First-principles data

Cs2Rb2Au7Sn2 (R3m)
functional: DFT (PBEsol)
cell volume per atom: 30 Å3/atom

ordered TiTe$_{0.25}$S$_{0.75}$ (P$\bar{6}$m2, hexagonal)
functional: PET-MAD-S 1.6 (machine-learned potential)
K$_{0}$: 117 GPa

GaAl$_{5}$N$_{6}$ (Cm, monoclinic), neutral missing N atom (VN) (site 4 of 6), supercell size: 24 atoms
functional: HSE06 hybrid DFT
remark: doubtful
total magnetization of the cell: 0.000 Bohr magnetons
largest atomic spin magnetic moment: 0.000 Bohr magnetons

galena (PbS) (Fm-3m), As substituting for S, 1 in 16
functional: PET-OMAD-S (machine-learned potential)
substitutional energy: 1.4 eV

V$_{2}$TaMoC$_{4}$ (C2/m, monoclinic), neutral antisite Mo on the vanadium sublattice (Mo$_{\mathrm{V}}$), supercell size: 32 atoms
functional: DFT (PBEsol)
D(E) averaged from about 0.4 eV below to about 0.4 eV above E$_{F}$: 0.456 states/eV per atom

In$_{2}$GaNSb$_{2}$ (100) (I$\bar{4}$m2, tetragonal), film 8.2 angstroms in thickness
functional: DFT (PBEsol)
mean nearest-neighbour (NN) spacing: 2.391 Å
slab thickness between the outermost nuclei: 6.900 Å
min. internuclear distance: 2.110 Å

B20 CoSi (P213)
functional: PBE+D2
remark: doubtful: it includes the strain energy of another functional's geometry
enthalpy of formation: -0.6 eV per atom
observed: formation enthalpy -24 kcal/mol (FeSi type)

ordered W$_{0.5}$Mo$_{0.5}$Te$_{2}$ (P$\bar{6}$m2, hexagonal), Bi-for-Te substitution (BiTe) (next to 3 Mo), doped with 25% bismuth
functional: r²SCAN+rVV10
calculated gap between the highest occupied and lowest unoccupied levels: 0.000 eV

SnSi$_{13}$ (R3, rhombohedral), neutral Xe in an interstitial position (Xe$_{\mathrm{i}}$), 42-atom cell, Si-rich growth conditions
functional: r2SCAN meta-GGA
defect formation energy: 7.8 eV

TaW3Mo (Fmm2)
functional: PET-OMat-S (machine-learned potential)
remark: without LO-TO splitting
highest-frequency Γ mode without LO–TO splitting: 225 cm⁻¹

iron sulfarsenide (010) (P2$_{1}$/c, monoclinic), film 11.2 angstroms in thickness
functional: DFT (PBEsol)
remark: doubtful: the gap is so narrow that the bands may be crossed or inverted
calculated band-gap energy: 0.1 eV
observed: bulk FeAsS (P21/c): band gap 0.78 eV

fluorite strontium fluoride (110), film 6.0 angstroms in thickness
functional: HSE06@PBE
calculated min. direct gap: 7.240 eV

NiW, (110) thin film, thickness ≈ 9 Å, Pt substituted for the outermost W
functional: r2SCAN meta-GGA
work function Φ: 4.9 eV

CaPbMg$_{4}$S$_{6}$O$_{24}$ (P$\bar{3}$, trigonal)
functional: DFT-LDA
remark: doubtful: it includes the strain energy of another functional's geometry
enthalpy of formation: -2.2 eV per atom

In2AsSb (P3m1), (11-20) surface, 6.7 Å film
functional: DFT (PBEsol)
E$_{vac}$ − E$_{VBM}$: 5.0 eV

Sr$_{4}$As$_{2}$O, (100) thin film, ~7 Å thick, indexed on the ordered crystal's axes
functional: DFT (PBE)
work function Φ: 2.9 eV

Li$_{2}$AuNiO$_{4}$ (100) (I$\bar{4}$m2, tetragonal), film 8.6 angstroms in thickness
functional: PW91
surface energy: 0.3 J/m²

CoAuTl2Al2 (R-3m), (11-20) surface, 4.2 Å film
functional: r2SCAN meta-GGA
work function Φ: 4.3 eV

germanium monosulfide, 2D slab
functional: PBEsol+D3
conduction band minimum below the vacuum level: 3.5 eV

GeSiO4 (Cmmm), (010) surface, 9.2 Å film
functional: SevenNet-0 (machine-learned potential)
surface energy: 1.0 J/m²

cubic gallium(III) arsenide (110), film 4.0 angstroms in thickness
functional: PET-MAD-S 1.6+D3(BJ) (machine-learned potential)
surface energy: 0.7 J/m²
observed: surface energy 0.87 J/m² ((110) face, fracture energy, fracture experiments)

La$_{5}$Sn$_{3}$ (P6$_{3}$/mcm, hexagonal), neutral missing La atom (VLa) (15-fold site), 32-atom cell, La-rich growth conditions
functional: DFT-LDA
remark: doubtful: it includes the strain energy of another functional's geometry
defect formation energy: 2.5 eV

CoNiGeSi (010) (Pmc2$_{1}$, orthorhombic), film 17.5 angstroms in thickness
functional: DFT (PBEsol)
work function Φ: 4.4 eV

osbornite (titanium mononitride), (001) facet, film 4.2 angstroms in thickness
functional: DFT-LDA
surface energy: 1.8 J/m²

K2Na2OCl2 (I4/mmm)
functional: DFT (PBEsol)
remark: doubtful: it relaxed to a cell whose proportions differ from the given one's by over 8%
cell volume per atom: 26 Å3/atom

Ga$_{2}$AlAs$_{3}$ (11$\bar{2}$0) (P3m1, trigonal), film 10.2 angstroms in thickness
functional: DFT (PBE)
E$_{vac}$ − E$_{VBM}$: 5.1 eV

delta-AuSn
functional: optB88-vdW
D(E) averaged from about 0.4 eV below to about 0.4 eV above E$_{F}$: 0.342 states/eV per atom

Al$_{5}$GaSe$_{6}$, 2D slab
functional: DFT (PBEsol)
remark: doubtful
E$_{vac}$ − E$_{VBM}$: 5.8 eV

ordered Mg$_{0.5}$Cd$_{0.5}$Se (P3m1, trigonal)
functional: HSEsol
calculated band-gap energy: 2.1 eV

Sr$_{4}$ZrSn$_{3}$O$_{12}$ (P4/m, tetragonal)
functional: rigid-ion Morse (force field)
max. Γ phonon freq. (computed cell): 892.2 cm⁻¹

barium sulphide (11$\bar{2}$0) (P6$_{3}$/mmc, hexagonal), film 4.4 angstroms in thickness
functional: DFT (PBE)
conduction band minimum below the vacuum level: 2.2 eV
observed: BaS (cubic, Fm-3m): electron affinity 0.84 eV (800 K)

Janus PtSSe (P3m1, trigonal), 2D slab, number of layers: 3
functional: r2SCAN meta-GGA
remark: doubtful: so small a gap may close between the k-points
calculated band-gap energy: 0.0 eV